First-principles data

| Formula | Symmetry | Case | Method | Remark | Result |
|---|---|---|---|---|---|
| amorphous indium gallium zinc oxide with an atomic ratio of In:Ga:Zn = 3:2:1 | - | In atom (bonded to 6 O; to 5 O without the defect; 3.88 Å from the defect) at an O vacancy (charge 0; the missing O was bonded to 2 In and 1 Ga; nearest metals In at 1.5 Å, In at 1.8 Å, Ga at 2.2 Å, In at 3.6 Å and Ga at 3.7 Å) | r²SCAN | not checked against measurements; a learned potential made the glass; the structure isn't a minimum in HSE06; with the core hole its sign may differ | ΔE$_{B}$(In 1s, initial state) with respect to the pristine-film In average 0.10 eV; initial-state ΔBE(In 1s) vs. the same atom without the defect 0.05 eV |
| β-Si$_{3}$N$_{4}$(0001) surface terminated with 6.0 NH$_{2}$ and 6.0 NH per nm² | - | band of the Si-N stretch of NH2 bonded to Si (mixed with the motion of the slab's own bonds; 3 modes per cell) at the reacting site after the step N-H* + SiMe3(NMe2) → N-SiMe2(NMe2)* + CH4, lateral cell size 1.5 nm² | rev-vdW-DF2 | not checked against measurements; the product may have lower forms | IR intensity per cell with the field normal to the surface 30 km/mol |
| amorphous In-Ga-Zn oxide (In:Ga:Zn = 2:1:1) | - | In atom (with a share of the trapped electrons; neighbours O at 2.13, 2.15 and 2.16 Å; nearest metal Ga at 2.64 Å; 1.73 Å from the defect) at an O vacancy with one H 2.3 Å away (charge -1; as H on metal; the missing O was bonded to 1 In and 2 Ga; the metals nearest to the vacant site are Ga at 1.7 Å, In at 1.7 Å, Ga at 2.2 Å, Zn at 3.2 Å and In at 3.2 Å) | r²SCAN | a learned potential made the glass; it may ionize in a larger cell; metals trap two of the electrons, and in HSE06 such forms are almost never as stable as charge +1 | sphere-projected s population difference for the same atom (defective minus defect-free) 0.18 |
| protonolysis channel of the gas-phase PtCl₂(CO)₂ + CH₃C(O)OH reaction leading to Pt(CH₃C(O)O)Cl(CO)₂ + HCl | - | - | ωB97X-D3(BJ) | - | distance between the newly bonded H and Cl atoms in the second product 1.28 Å; Mayer bond order of the second product's new hydrogen–chlorine bond 0.99 |
| pristine Ir(111) | - | band of the symmetric C-H stretch of CH2 bonded to two Ir (one mode per cell) at the reacting site after the step Me* → CH2* + H* (earlier: Me is adsorbed alone), lateral cell size 1.0 nm² | r2SCAN+rVV10 | such values missed their lab check in r2SCAN+rVV10; other bonds also changed, which the equation doesn't show; the product may have lower forms | vibrational frequency in the harmonic approximation 2977 cm-1; band position with Morse anharmonic correction 2839 cm-1; harmonic frequency with H replaced by D 2155 cm-1 |
| the reaction SiHCl3* → SiCl3* + H* on Rh(100) | - | - | harmonic transition-state theory on optB88-vdW//rev-vdW-DF2 | the same calculation in rev-vdW-DF2 missed its lab check on barriers; it probably has a faster way to split; the saddle is mainly another motion than the bond's breaking | log10(k$_{1}$/s⁻¹), forward step, T = 200 °C 10.8; log10(k$_{1}$/s⁻¹), forward step, T = 300 °C 11.0; log10(k$_{1}$/s⁻¹), forward step, T = 400 °C 11.2; log10(k$_{rev}$/s⁻¹) at 300 °C, per site at unit coverages -4.4; base-10 logarithm of the reactive sticking coefficient at 300 °C -0.1 |
| gallium nitride (GaN) | - | point defect Nb$_{Ga}$, q = +1, S = 1/2, no electron-phonon scattering, defect density 1e20 cm⁻³, orientational average | r2SCAN + T-matrix and Boltzmann transport | this method missed its lab check on dopants that give free carriers; the defect's scattering is probably a little low; leaves out scattering by the defect's spin or reorientation | lattice thermal conductivity κ$_{L}$ at 200 K 135 W/m·K; lattice thermal conductivity κ$_{L}$ at 400 K 84.9 W/m·K; lattice thermal conductivity κ$_{L}$ at 600 K 63.1 W/m·K |
| gaseous Zn2(C9H20N3)2(hmds)2 (C9H20N3 has SMILES CCN(CC)C(=[N-])N(CC)CC) | - | from the crystalline phase in P-1 with Z$_{prim}$ = 2 | rev-vdW-DF2 | - | net dipole moment 1.72 D; d$_{avg}$(Zn–N) 1.948 Å |
| shorted HfO$_{2}$-based FeCAP (Pca21 phase, (001) orientation) with CoSi$_{2}$(001) electrodes terminated by cobalt | - | ferroelectric: 8 cation layers, single domain, electrodes: fluorite-type CoSi$_{2}$ strained to the ferroelectric, interfaces: abrupt, polarization reference: cubic fluorite | RPBE on r2SCAN+rVV10 geometries | the same calculation in r2SCAN+rVV10 missed its lab check; the electrode is strained by up to 5.6%; includes any change in the interface's bonding | change in electron Schottky barrier height on polarization reversal (P away from minus toward the electrode) -1.55 eV |
| rutile germanium dioxide | P4$_{2}$/mnm, #136 | point defect Vac$_{Ge}$, spin state with total moment 2 μB for defect charge 0 and 1 μB for defect charge -1 | HSE06 | the same atoms are lower as another defect; such energies were too low in their lab check | vertical photoluminescence energy for electron capture at charge 0 0.74 eV; vertical absorption energy for exciting an electron from the defect at charge -1 to the conduction band 3.13 eV; classical (Franck-Condon) emission energy for radiative hole capture at charge -1 0.65 eV; vertical hole photoionization energy of the defect in charge state 0 3.04 eV |
| monoclinic HfO2 | P21/c | Ba on Hf's site next to F on O's site, charge -3, on the O site with 3 Hf at 2.04 to 2.14 Å | r²SCAN | - | Bader charge on a single Hf atom at 2.4 Å from the defect centre, the lower of 2 distinct values there 2.14 e; Bader charge of one Hf atom 2.4 Å from the defect center (higher value of the 2 types at that distance) 2.50 e; Bader partial charge q on one oxygen atom lying 2.5 Å from the defect center -1.28 e; Bader partial charge q on one oxygen atom lying 2.7 Å from the defect center -1.33 e; mean net Bader charge of 2 oxygen atoms located 2.9 Å from the center of the defect (algebraically lower of 2 site types there) -1.32 e; Bader charge of one O atom 2.9 Å from the defect center (higher value of the 2 types at that distance) -1.27 e |
| hexagonal rhenium (Re) | P6$_{3}$/mmc, #194 | freestanding 2.95 nm thick membrane with (10-11) surface orientation, made, 28-atomic-layer slab, Re termination on both sides, each cut 0.35 Å above the adjacent layer, 300 K, current ∥ [11-2-3] | PBEsol on rescaled r2SCAN geometries | not checked against measurements | ballistic Landauer conductance per unit width at μ − E$_{F}$ = -0.2 eV 30.9 G₀/nm; ballistic Landauer conductance per unit width at μ − E$_{F}$ = -0.1 eV 29.7 G₀/nm; ballistic Landauer conductance per unit width at μ − E$_{F}$ = +0.1 eV 25.1 G₀/nm; ballistic Landauer conductance per unit width at μ − E$_{F}$ = +0.2 eV 26.4 G₀/nm |
| polar orthorhombic (Pca21) ZrO$_{2}$ with Mg on 3.12% of the cation sites and Ta on 6.25% of the cation sites | - | no applied stress, one quasirandom Zr$_{29}$Ta$_{2}$MgO$_{64}$ supercell, lowest-energy route found for polarity inversion of 32 f.u., path unconstrained | LDA | not checked against measurements | energy barrier for polarization reversal 31.8 meV per formula unit |
| MoSi2 | I4/mmm | cleavage through a sheet of Ta on Mo sites in the (001) plane, C11b structure, 2.44 Ta per nm² or 1 per 4 primitive cells of the plane, neutral cell, cut between atomic planes 1.33 Å apart, with Si outermost on both sides | PBEsol on rescaled r2SCAN geometries | not checked against measurements | change in relaxed work of separation per Ta atom (bulk-to-surface segregation energy, negative if embrittling) -0.29 eV; relative change in relaxed work of separation with respect to the pure crystal -2.2 %; relaxed work of separation W$_{sep}$ (both surfaces combined) 5.16 J m⁻² |
| wurtzite AlN | P63mc | As on Al's site, net spin 0 μB at charge 0 and 1 μB at charge -1 | r²SCAN | one charge is never the lowest (negative U); such values missed their lab check | emission linewidth at 0 K for hole capture by the -1 charge state 0.53 eV |
| regular Si-O bond near the interface of monoclinic HfO$_{2}$(001) on amorphous SiO$_{2}$ | - | 0.6 Å into the amorphous SiO2 from interface 1, total charge 0, reaction: Si-O + HF → Si-F + H-O | HSE06 | one path at one site in one model; the bonds that change differ from those named; an end point may not be fully relaxed; not checked against measurements | energy of the reaction-path starting point relative to the neutral site and HF at infinite separation -0.28 eV; E$_{TS}$ relative to neutral site + HF(g) 1.51 eV; final-state energy on the reaction path, measured from the unreacted neutral site and isolated HF 0.44 eV |